DFT results

## 3C-silicon carbide [F$\bar{4}$3m], arsenic replacing carbon, defects of charge +1 at 1 × 10²⁰ cm⁻³, no scattering by free electrons or holes
PBEsol (partly with r2SCAN force constants) + T-matrix and Boltzmann transport results
remark: the same calculation in r2SCAN missed its lab check on dopants that give free carriers; the defect's scattering is probably a little low; may not be converged in the phonon mesh
lattice thermal conductivity at 200 K: 292 W/(m K)
lattice thermal conductivity at 400 K: 159 W/(m K)
lattice thermal conductivity at 600 K: 113 W/(m K)